compound  space group  method  result
monoclinic SrMg2Sn2  P2_1/m  DFT-r2SCAN  DOS at the Fermi level (SOC included) 0.12 per eV per atom
hexagonal Dy2Mn3Cu9P7  P-6  DFT-r2SCAN  mean Bader basin volume V_Bader of Dy 15.4 Å³; mean Bader basin volume V_Bader of Mn 11.1 Å³; mean Bader basin volume V_Bader of Cu 11.7 Å³; mean Bader basin volume V_Bader of P 18.1 Å³
tetragonal Mg3Pt12Cu  P4/mmm  DFT-r2SCAN  g(EF) 0.84 per eV per atom
tetragonal Ni15ZnSi4  P4/mmm  DFT-r2SCAN  mean Bader basin volume V_Bader of Ni 10.5 Å³; mean Bader basin volume V_Bader of Zn 10.3 Å³; mean Bader basin volume V_Bader of Si 10.7 Å³
CaAg2BiSb  P4/nmm  r2SCAN+rVV10  Sb 5s orbital occupancy per atom 1.7; occupied Sb 5s band centre relative to EF -9.91 eV; Sb 5p orbital occupancy per atom 4.5; occupied Sb 5p band centre relative to EF -2.96 eV
rhombohedral In6IrO12  R-3  r2SCAN shifted to the HSE06 gap  RI (long-wavelength limit) 2.40; optical permittivity ε_opt 5.76; n at 589 nm 2.97; zero-frequency electronic birefringence Δn(0) 0.139; birefringence value (Δn) at λ = 589 nm 0.475; photon energy hν at the 1 per micron onset of direct absorption 1.95 eV
Mn2NbO3(PO4)  Cm  r2SCAN+U  bulk/shear modulus ratio 2.78; speed of longitudinal sound waves 6.42 km s⁻¹; transverse sound velocity 3.17 km s⁻¹; average elastic wave velocity vm 3.56 km s⁻¹; ΘD 453 K; minimum lattice thermal conductivity 1.3 W/(m·K)
rhombohedral CuAu6Zn8  R-3  DFT-r2SCAN  Cu 3d orbital occupancy per atom 9.8; occupied Cu 3d band centre relative to EF -2.38 eV; Au 5d orbital occupancy per atom 9.8; occupied Au 5d band centre relative to EF -5.09 eV; Zn 3d orbital occupancy per atom 10; occupied Zn 3d band centre relative to EF -7.46 eV
monoclinic Ba4PbTeBr2  P2/m  r2SCAN+rVV10  Ba 5d projected DOS at the Fermi level (states/eV per Ba atom) 0.26; Pb 6s projected DOS at the Fermi level (states/eV per Pb atom) 0.001; Pb 6p projected DOS at the Fermi level (states/eV per Pb atom) 0.62; Te 5s projected DOS at the Fermi level (states/eV per Te atom) 0.00; Te 5p projected DOS at the Fermi level (states/eV per Te atom) 0.004; Br 4p projected DOS at the Fermi level (states/eV per Br atom) 0.007
monoclinic Pb2VF8  C2/m  r2SCAN+U shifted to the HSE06 gap  RI (long-wavelength limit) 1.70; optical permittivity ε_opt 2.88; n at 589 nm 1.72; zero-frequency electronic birefringence Δn(0) 0.070; birefringence value (Δn) at λ = 589 nm 0.077; Abbe number 38
monoclinic Y2RhZn2  C2/c  DFT-r2SCAN  real part of the relative permittivity at 633 nm -3.4; ε2 at 633 nm 15
rhombohedral LaYMg2Ni8  R3m  DFT-r2SCAN  net magnetization 0.10 μB per atom